Simulation summary

tetragonal Ga₇ZnSr₂ (P4̄m2); DFT (r2SCAN); elastic constant C11 86.7 GPa; elastic constant C12 43.7 GPa; elastic constant C13 38.3 GPa; elastic constant C33 115 GPa; elastic constant C44 24.7 GPa; elastic constant C66 35.3 GPa
cubic CrTl₂Cl₆ (Fm3̄m); hybrid DFT (HSE06); largest sphere-integrated Cr moment magnitude 2.59 μB; largest sphere-integrated Tl moment magnitude 0.14 μB
Sb2OF8 (C2/m); r2SCAN+rVV10; theoretical energy band gap 3.09 eV
tetragonal NiLaSi₃ (I4mm); DFT (r2SCAN); interband part of Im ε(ω) at a photon energy of 0.5 eV 49; interband part of Im ε(ω) at a photon energy of 0.75 eV 40; interband part of Im ε(ω) at a photon energy of 1 eV 35; interband part of Im ε(ω) at a photon energy of 1.25 eV 27; interband part of Im ε(ω) at a photon energy of 1.5 eV 25; interband part of Im ε(ω) at a photon energy of 2 eV 26
Ba2Ag3ZnSb4 (P-4m2); r2SCAN+rVV10; volume per atom 26.7 A^3/atom
CoTaTe2 (P3m1); r2SCAN+rVV10; distance between the nearest cobalt and tantalum atoms 2.44 Å; distance between the nearest cobalt and tellurium atoms 2.52 Å
Li4NiPtO6 (C2); r2SCAN+U; net magnetization 0.00 μ_B/atom
tetragonal FeCa₂O₄ (I4₁/acd); hybrid DFT (HSE06); largest sphere-integrated Fe moment magnitude 3.45 μB